{"compound": "the gas-phase dissociation ZrF3Cl → ZrF3 + Cl", "method": "CCSD(T)//ωB97X-D3(BJ)", "remark": "not checked against measurements", "bond dissociation energy D_0 [eV]": 5.08}
{"compound": "antiparallel HfS2/ZrS2 heterobilayer with AbC BaC stacking (HfS2 on top)", "system": "site order bottom to top, uppercase = anion, coherently strained layers", "method": "HSE06-D3(BJ) on r2SCAN+rVV10 geometries", "remark": "not checked against measurements; sensitive to the layer spacing, which this method didn't relax", "E_tot − E_tot(AbC AcB stacking) [meV per unit cell]": 3.02}
{"compound": "Rh(111) surface reaction cyclo[CH2CH2CH2CHCH2CH2CHCH]* → 1,5-cyclooctadiene* + H*", "system": "cod: 1,5-cyclooctadiene", "method": "harmonic transition-state theory on rev-vdW-DF2", "remark": "this method missed its lab check on barriers", "log10 of the forward rate constant in s⁻¹ at 200 °C": 8.3, "log10 of the forward rate constant in s⁻¹ at 300 °C": 9.2, "log10 of the forward rate constant in s⁻¹ at 400 °C": 9.8, "log10(k_rev/s⁻¹) at 300 °C, per site at unit coverages": 5.5}
{"compound": "Ge(111):H with one H per top Ge", "system": "surface unit cell of 1.25 nm²", "method": "r2SCAN+rVV10", "Ev of the slab relative to E_vac [eV]": -4.54, "conduction band edge position of the slab vs. vacuum [eV]": -3.73}
{"compound": "gas-phase reaction C6H5NH2 + SiH(NH2)3 → H2 + Si(NH2)3(NHC6H5)", "system": "second reactant: a molecular model of a hydride on nitride; surface modeled: silicon nitride", "method": "transition-state theory with Eckart tunneling on ωB97M-V//ωB97X-D3(BJ)", "remark": "not checked against measurements", "log₁₀ of the second-order rate constant (cm³ molecule⁻¹ s⁻¹) in the infinite-pressure limit at 100 °C": -34.9, "log₁₀ of the second-order rate constant (cm³ molecule⁻¹ s⁻¹) in the infinite-pressure limit at 200 °C": -31.1, "log₁₀ of the second-order rate constant (cm³ molecule⁻¹ s⁻¹) in the infinite-pressure limit at 300 °C": -28.5, "log₁₀ of the second-order rate constant (cm³ molecule⁻¹ s⁻¹) in the infinite-pressure limit at 400 °C": -26.7}
{"compound": "amorphous Al2O3 with 7.2 OH per nm²", "system": "reaction [C5H7O2]* + Hf(NMe2)4 → NMe2* + [C5H7O2]Hf(NMe2)3* (Hf(NMe2)4 = tetrakis(dimethylamido)hafnium) at a full inhibitor layer of acetylacetone (enol) (bound by Hacac + OH* → C5H7O2* + H2O; 3.6 per nm²), 1.11 nm² cell", "method": "ωB97M-V//r2SCAN+rVV10", "remark": "not checked against measurements; a higher saddle may lie on the way; from a constrained structure, not a true saddle; one patch of a glass that a learned potential made; the slab has a lower form", "ETS − E(separated reactants) [eV]": 0.43, "ETS − EIS, with the adsorbed state as initial state (IS) [eV]": 1.28}
{"compound": "amorphous InGaZnO4 with a low mass density of 5.24 g cm⁻³", "system": "O atom (bonded to 2 Ga and 2 Zn at 1.88 to 2.17 Å), quenched structure 3, no defects", "method": "HSE06 on r2SCAN geometries", "remark": "such values missed their lab check; a learned potential made the glass", "¹⁷O QCC (C_Q) [MHz]": 2.34}
{"compound": "bilayer HfS2 stacked AbC AcB with one layer rotated in plane by 180°", "system": "under +4% biaxial strain, stacking listed bottom to top, anions in uppercase", "method": "optB86b-vdW", "remark": "not checked against measurements", "E_VBM − E_vac (top side) [eV]": -6.632, "EC − E_vac,top [eV]": -5.161}
{"compound": "gaseous IrCp(N2)", "system": "name: (cyclopentadienyl)(dinitrogen)iridium", "method": "binary-encounter-Bethe (BEB) theory on Hartree-Fock orbitals with an ωB97M-V threshold", "remark": "not checked against measurements; Hartree-Fock's electronic state may differ from DFT's", "electron-impact ionisation rate coefficient for Maxwellian electrons at kT = 2 eV [m³/s]": 1.3e-15, "electron-impact ionisation rate coefficient for Maxwellian electrons at kT = 3 eV [m³/s]": 6.9e-15, "electron-impact ionisation rate coefficient for Maxwellian electrons at kT = 5 eV [m³/s]": 3.4e-14, "electron-impact ionisation rate coefficient for Maxwellian electrons at kT = 10 eV [m³/s]": 1.5e-13}
{"compound": "OsSi", "space_group": "Pm-3m", "method": "DFT (r2SCAN)", "remark": "not checked against measurements", "electron-phonon interaction constant lambda": 0.186, "transport electron-phonon coupling constant λtr": 0.170, "ω_log [meV]": 16.3}
{"compound": "the reaction SiCl4* → SiCl3* + Cl* on Si-terminated hexagonal MoSi2(10-11)", "method": "optB88-vdW//rev-vdW-DF2", "remark": "not checked against measurements", "ΔE of reaction with adsorbates at infinite separation [eV]": -0.78}
{"compound": "bare AlN(10-10)", "system": "surface N atom (bonded to H and 3 Al; level with the adsorbate-free surface's top heavy atom) beside reacted H2S (split into SH (on Al) and H (on N)), coverage 1.08 per nm²", "method": "HSE06 ΔSCF on r2SCAN+rVV10 geometries", "remark": "its lab check passed, but had no case like this; other products may be lower", "N 1s XPS binding energy referred to the vacuum level of the surface before adsorption and calibrated to a single measured peak [eV]": 402.31, "N 1s core-level shift with respect to the substrate line [eV]": 1.18}
{"compound": "beta-silicon nitride", "system": "Ge_Si–H_i center, charge 0, spin 1/2, about Cs symmetry, nucleus: N with 2 Si at 1.72 Å and 1 Ge at 1.85 Å, 1.85 Å from the atom with the most spin", "method": "r2SCAN on HSE06 geometries", "remark": "this charge is never the stable one", "¹⁴N nuclear quadrupole coupling constant [MHz]": -1.92, "spin density integrated over the atom's Voronoi cell [electrons]": 0.143}
{"compound": "amorphous Ga-Zn oxide (Ga:Zn = 1:2)", "system": "O atom (bonded to 1 Ga and 2 Zn; 3.55 Å from the defect) at an O vacancy holding one H (charge +1; as H on metal; the missing O was bonded to 2 Ga and 2 Zn; nearest metals Ga at 1.7 Å, Zn at 2.5 Å, Zn at 2.7 Å, Zn at 3.4 Å and Ga at 3.6 Å)", "method": "DFT (r2SCAN)", "remark": "not checked against measurements; a learned potential made the glass; includes a lasting rearrangement of the glass; without the cell's charged background, about 0.2 eV higher per unit of positive charge; with the core hole its sign may differ", "ΔEB(O 1s, initial state) with respect to the pristine-film O average [eV]": -0.08, "initial-state O 1s core-level binding energy shift relative to the same atom in the defect-free structure [eV]": 0.01}
{"compound": "dehydrated amorphous SiO2 with strained, exposed Si sites and 1.4 free OH/nm²", "system": "C atom (in C3H8N; bonded to 3 H and C) of reacted Zr(NEtMe)4 (split into C9H24N3Zr (on O and Si) and C3H8N (on Si)), at a coverage of 0.69/nm²", "method": "HSE06 ΔSCF on r2SCAN+rVV10 geometries", "remark": "not checked against measurements; one small patch, and a learned potential made the glass; the surface is metastable, as it has a lower form; other products may be lower", "core-level C 1s binding-energy shift (relative to C bonded to 3 H and C in gaseous Zr(NEtMe)4) [eV]": -0.29}
{"compound": "aqueous-phase reaction of HF2⁻ with the hydrogen-terminated Si10 cage that cleaves the SiH-Si bond at a corner representing the (111) surface", "system": "associative pathway, 3 additional explicit waters, etchant concentration 1 mol/L", "method": "B3LYP-D4/C-PCM", "remark": "this method missed its lab check; a lower path may exist", "G(top) − G(bottom) at 25 °C for the two points that set the ωB97M-V barrier [kJ mol⁻¹]": 140.7}